[HSE06 on r2SCAN geometries] amorphous oxide of In and Zn in the atomic ratio 1:3, In atom (bonded to 6 O; to 5 O without the defect; 3.53 Å from the defect) at an O vacancy (charge 0; the missing O was bonded to 3 In and 1 Zn; nearest metals In at 1.8 Å, In at 2.0 Å, Zn at 2.5 Å, In at 2.7 Å and In at 3.5 Å) (remark: such values missed their lab check, which had only other elements; a learned potential made the glass; it may ionize in a larger cell): quadrupole coupling C_Q of ¹¹⁵In = -227 MHz
[LAK on r2SCAN geometries] amorphous oxide of In and Zn in the atomic ratio 1:1, In atom (bonded to 5 O; 3.35 Å from the defect) at an O vacancy (charge +2; the missing O was bonded to 1 In and 2 Zn; nearest metals Zn at 2.1 Å, Zn at 2.1 Å, In at 2.5 Å, In at 3.4 Å and Zn at 3.5 Å) (remark: such values missed their lab check, which had only other elements; a learned potential made the glass): quadrupole coupling C_Q of ¹¹⁵In = -125 MHz
[LAK on r2SCAN geometries] amorphous oxide with a metal composition of In:Ga:Zn = 1:4:1, In atom (bonded to 4 O and 1 H; to 6 O without the defect; 1.95 Å from the defect) at an O vacancy holding one H (charge +1; as H on metal; the missing O was bonded to 1 In, 1 Ga and 1 Zn; nearest metals Ga at 1.9 Å, In at 2.2 Å, Zn at 2.2 Å, Ga at 3.4 Å and Ga at 3.6 Å) (remark: such values missed their lab check, which had only other elements; a learned potential made the glass): quadrupole coupling C_Q of ¹¹⁵In = -200 MHz
[DFT-r2SCAN] amorphous oxide of In and Ga in the atomic ratio 1:2, In atom (bonded to 6 O at 2.14 to 2.23 Å), defect-free, melt-quenched sample 5 (remark: such values missed their lab check, which had only other elements; a learned potential made the glass): quadrupole coupling C_Q of ¹¹⁵In = -142 MHz, field-gradient asymmetry η = 0.13
[HSE06 on r2SCAN geometries] amorphous In-Ga oxide (In:Ga = 2:1), In atom (bonded to 5 O at 2.10 to 2.28 Å), defect-free, quenched sample 8 (remark: such values missed their lab check, which had only other elements; a learned potential made the glass; the sign means little, as η is near 1): quadrupole coupling C_Q of ¹¹⁵In = 159 MHz
[DFT-r2SCAN] amorphous oxide of In and Zn in the atomic ratio 1:5, In atom (bonded to 6 O at 2.07 to 2.42 Å), defect-free, melt-quenched sample 5 (remark: such values missed their lab check, which had only other elements; a learned potential made the glass): quadrupole coupling C_Q of ¹¹⁵In = -294 MHz, field-gradient asymmetry η = 0.51
[DFT-r2SCAN] amorphous oxide of In and Zn in the atomic ratio 2:1, In atom (bonded to 5 O; 3.96 Å from the defect) at an O vacancy holding one H (charge +1; as H on metal; the missing O was bonded to 4 In; nearest metals In at 1.9 Å, In at 2.4 Å, In at 2.4 Å, In at 2.8 Å and Zn at 3.5 Å) (remark: such values missed their lab check, which had only other elements; a learned potential made the glass): quadrupole coupling C_Q of ¹¹⁵In = 425 MHz, field-gradient asymmetry η = 0.10
[HSE06 on r2SCAN geometries] amorphous In-Ga-Zn oxide (In:Ga:Zn = 5:1:3), In atom (bonded to 5 O; 2.30 Å from the defect) at an O vacancy (charge +2; the missing O was bonded to 2 In and 2 Zn; nearest metals In at 2.3 Å, In at 2.5 Å, Zn at 2.5 Å, Zn at 2.7 Å and Zn at 2.8 Å) (remark: such values missed their lab check, which had only other elements; a learned potential made the glass; includes a lasting rearrangement of the glass; the sign means little, as η is near 1): quadrupole coupling C_Q of ¹¹⁵In = 202 MHz